When a Pb-on-Bi substitution (Pb_Bi) (site 1 of 3) in a sheet of Bi3SbTe6 (1/6 substitution) is calculated with r²SCAN (remark: doubtful: it includes the strain energy of another functional's geometry), the substitution energy is 0.2 eV.